DFT results

Q: What does r2SCAN+rVV10 give for the reaction In(CH3)3(g) + NH2* → NH(In(CH3)2)* + CH4(g) (exchange with a surface group; the two bonds swap partners) at a surface Ga atom on otherwise clean GaN(10-10) (a neighbouring N bears H, 1.32 nm² cell) (remark: other bonds change too)?
A: The R(In-N) in the transition-state geometry, new bond is 2.18 Å, the R(C-H) in the transition-state geometry, new bond is 1.45 Å, the TS bond length of the In–C bond that is cleaved is 2.52 Å, the TS bond length of the N–H bond that is cleaved is 1.30 Å and the lower bound on the TS imaginary frequency is 1437 cm-1.